DFT results

We ran crystal optics for second-harmonic generation (r2SCAN's bands, shifted to HSE06's gap) on Hf3ZrO8 in P1 and found that its minimum phase-matchable second-harmonic wavelength λ$_{SH}$ is 435 nm, its Δn(1064 nm) is 0.049 and its walk-off angle ρ for the best phase-matched direction at 1064 nm is 1.0 degrees.
We ran r2SCAN on FeP4 in C2221 and found that its magnetic moment is 0.0 μB per atom.
We ran BSE on r2SCAN on delafossite CuO$_2$Sm and found that its X-ray linear dichroism (XLD) at the oxygen K edge is 2.41 Mb and its redshift of the first oxygen K-edge peak from the conduction band onset by the Bethe-Salpeter equation is 0.8 eV.
We ran r2SCAN+rVV10 on BCuHg$_2$S$_4$ in I$\bar{4}$, #82 and found that its ΔH$_f$ is -0.3 eV atom⁻¹.
We ran r2SCAN on S$_2$Sc$_3$Se in Immm, #71 and found that its minimum plasma frequency over polarization directions is 3.78 eV, its second-highest principal plasma energy divided by the highest is 0.88, its flat-surface solar absorptance is 32 %, its T$_{vis}$ (daylight, 10 nm thick film) is 75 %, its plasmonic figure of merit −ε′/ε″ at 633 nm is 1.83 and its reflectivity R(λ = 633 nm) is 71 %.
We ran AMSET without the carriers' screening of phonons (r2SCAN's bands fitted to HSE06's, with spin-orbit coupling) on MgGeP2 in I-42d and found that its AMSET-calculated hole mobility μ$_h$ at 300 K is 285 cm²/(V s), its AMSET-calculated p-type power factor maximized over carrier concentration at 300 K is 10.5 μW/(cm K²), its AMSET thermopower at 300 K for 10¹⁹ cm⁻³ hole doping is 207 μV/K, its figure of merit zT at 300 K and optimal hole doping, using an assumed value of κ$_l$ is 0.19, its AMSET-calculated p-type mobility at 300 K along the axis with the second-highest mobility is 194 cm²/(V s) and its Fröhlich scattering rate for holes in the pristine material at 300 K is 12.3 per ps.
When FLaPo (10$\bar{1}$0) in P6$_3$/mmc, #194 is calculated with r2SCAN, the surface energy γ is 0.4 J/m^2.
We ran r2SCAN on the (102) surface of SrAg6Sn2 in P4/mmm and found that its work function φ is 4.0 eV.